Within PBEsol, the band of the Si-O stretch of OH bonded to Si (the higher in wavenumber of 2 such; 2 modes per cell) at the reacting site before the step O-H* + O-Hf(C5H5)(NMe2)2* → (O)2Hf(C5H5)(NMe2)* + HNMe2 (earlier: HfCp(NMe2)3 binds at O-H and loses NMe2 as HNMe2) on amorphous SiO$_{2}$ with a surface OH density of 4.1 nm⁻² (computational cell 1.5 nm² in area) (remark: one small patch, and a learned potential made the glass) is found to have a bond length averaged over the stretching bonds of 1.607 angstrom.
The band of the N-H stretch of NH bonded to two Si (one mode per cell) at the reacting site after the step N-H* + B2H6 → N-B2H5* + H2 on β-Si$_{3}$N$_{4}$(0001) (NH$_{2}$: 6.0 nm⁻², NH: 6.0 nm⁻²) (computational cell 1.5 nm² in area) was studied in r²SCAN+rVV10 (remark: the product may have lower forms), where its bond length averaged over the stretching bonds equals 1.013 angstrom and its axial component of the bond's Cartesian interatomic force constant equals 40.7 eV/Å².
Within PBEsol, the band of the antisymmetric Si-O stretch of O bonded to C and Si (mixed with the O-C stretch of CH3 bonded to O; one mode per cell) at the reacting site after the step Si-H* + SiPh(OMe)3 → Si-SiPh(OMe)2* + MeOH on H-passivated Si(100)-2×1 surface made up of H–Si–Si–H dimers (computational cell 1.2 nm² in area) (remark: the product may have lower forms) is found to have a bond length averaged over the stretching bonds of 1.654 angstrom.
The band of the Zn-O stretch of OH bonded to two Zn (one mode per cell) at the reacting site after the step O-AlCl2* + H2O → O-AlCl(OH)* + HCl (earlier: AlCl3 monomer binds at O-H and loses Cl as HCl) on amorphous InGaZnO$_{4}$ with a surface OH density of 6.9 nm⁻² (computational cell 1.2 nm² in area) was studied in PBEsol (remark: one small patch, and a learned potential made the glass; the product may have lower forms), where its bond length averaged over the stretching bonds equals 2.015 angstrom.